First-principles data

A defect pair of Cl at the C position and As at the Si position in 4H-silicon carbide in P63mc, no. 186 (4H host, defect charge -1, C1 with pseudo-Cs symmetry) was studied in r2SCAN meta-GGA, where its length of the shortest Cl–Si bond at the defect center equals 2.129 Å and its total spin magnetic moment equals 1 Bohr magnetons.

Within r2SCAN+rVV10, a surface Cl atom (bonded to Si of the adsorbate; 1.7 Å above the adsorbate-free surface's top heavy atom) beside reacted SiH2 (turned into ClH2Si (with Cl from the slab, on Si)) on Si(100)-(2×1):Cl with Cl–Si–Si–Cl dimers (θ = 0.85 nm⁻²) (remark: other products may be lower) is found to have a r(Cl_surf–Si_ads) of 2.05 Å.

A Cl atom (bonded to Si; one of 2 alike) of intact adsorbed SiH2Cl2 on β-Si3N4(10-10) surface with 4.5 NH2 and 4.5 NH groups per nm² (θ = 0.76 nm⁻²) was studied in r2SCAN+rVV10, where its d_Cl-Si equals 2.25 Å and its vertical distance above the highest heavy atom of the adsorbate-free surface equals 1.2 Å.